Simulation summary

CrGa4Ru5 (space group P4/mmm, No. 123)
functional: r²SCAN
V/N: 13.4 Å3/atom

Y2TiRh4Ge3 (space group P-4m2)
functional: r²SCAN
V/N: 17.6 Å3/atom

Sc4Hf2C3S3 (space group C2/c)
functional: r²SCAN
V/N: 15.1 Å3/atom

In2NOSc6 (space group Fm-3m, No. 225)
functional: r²SCAN
V/N: 17.6 Å3/atom

I5LiPbRb2 (space group Cmc21, No. 36)
functional: r2SCAN+rVV10
V/N: 40.6 Å3/atom

YZrNi8B2 (space group P6/mmm)
functional: r²SCAN
V/N: 11.8 Å3/atom

Y5Si3 (space group P63/mcm)
functional: r²SCAN
V/N: 24.8 Å3/atom

Pt2Cu3Ga (space group C2/c)
functional: r²SCAN
V/N: 13.3 Å3/atom